Y4Si3S12 (R3c): calculated and measured properties

Band gap: calculated: r2SCAN 2.48 eV; HSE06 3.06 eV | experiment: 2.5 eV (trigonal)
Density: calculated: r2SCAN 3.42 g/cm³ | experiment: 3.5 g/cm³ (trigonal, X-ray density)